r2SCAN predicts that HfZrSb (Pnma) has an electrons per atom (filled shells, Hf 5d) of 3.3, a band centre from the Fermi level (filled shells, Hf 5d) of -1.68 eV, an electrons per atom (filled shells, Zr 4d) of 3.2, a band centre from the Fermi level (filled shells, Zr 4d) of -1.72 eV, an electrons per atom (filled shells, Sb 5s) of 1.4 and a band centre from the Fermi level (filled shells, Sb 5s) of -10.35 eV.

r2SCAN gives PuPd2Si2 (I4/mmm) an absorption of a small sphere in water (400 to 700 nm) of 24 μm²/μm³ and an absorption of a small sphere in water (700 to 1350 nm) of 6.1 μm²/μm³.